When P on O's site in monoclinic HfO2 (P21/c) (on the O site with 4 Hf neighbours at a mean 2.20 Å, net spin 0 μB at charge +3 and 1 μB at charge +2, in a metastable form at charge +2) is calculated with HISS (remark: it has rearranged away from the named sites; one charge is never the lowest (negative U)), the ΔQ (+3/+2) is 3.46 amu^½ Å and the maximum ionic displacement between the +3 and +2 charge states is 0.24 angstrom.
We ran HSE on interstitial H near the a-Al₂O₃/a-SiO₂ interface (distance to interface 2 = 3.6 Å, in a-SiO₂, CN(O) = 1 at q = +1, CN(Si) = 1 at q = -1) (remark: one site in one model; a metastable level; a lower state of another sort isn't counted; this method missed its lab check; includes rebonding) and found that its ΔQ (+1/0) is 4.2 amu^½ Å.